DFT results

- NbN (space group Fm-3m): PBE electronic density of states near the Fermi level (within about 0.2 eV) 0.455 states/eV per atom, average vF 8.640 10⁵ m/s, total energy with respect to the WC structure type 174.7 meV atom⁻¹
- gamma-Si3N4: PET-OMat-S (machine-learned potential) incompressibility 302 GPa [measured: bulk modulus = 300 GPa (γ (cubic spinel), polycrystal)]
- Ti5MoIr6 (space group Pm, no. 6), +1.5% (010) biaxial strain: PBEsol mean atomic volume 14.9 Å³/atom
- AgAl5S8 (space group F-43m, no. 216), at a pressure of 12 GPa: PBE mean atomic volume 16.9 Å³/atom
- Cd5HgS3Se3 (space group Cm, no. 8): HSE06@PBE calculated lowest direct band-gap energy E_dir 1.370 eV
- Lu3In2N5 (space group C2/m): SevenNet-l3i5 (machine-learned potential) mean atomic volume 13.2 Å³/atom
- TiReS2Se2 (space group P-6m2, no. 187), lattice parameters set to WReS2Se2 values: r2SCAN+rVV10 electronic density of states near the Fermi level (within about 0.2 eV) 0.428 states/eV per atom, spin polarization around the Fermi energy 31.48 %, maximum local spin moment 0.602 μ_B
- Ge2Sc2Te5 (space group P-3m1, no. 164): rVV10 directional harmonic mean hole mass ⟨1/mh*⟩⁻¹ 0.804 m_e
- Mg2PbSe2S (space group Cmc21): optB88-vdW (remark: doubtful: it includes the strain energy of another functional's geometry) heat of formation -1.09 eV per atom
- WTiO4 (space group P-42_1m, no. 113), +1.5% (001) biaxial strain: PBEsol mean atomic volume 11.0 Å³/atom
- InGa2YN4 (space group P3m1, no. 156): PBEsol CBM effective mass 0.13 m_e
- Ta3WC2N2 (space group Cm, no. 8), -1.2% (100) biaxial strain: PBE mean atomic volume 10.8 Å³/atom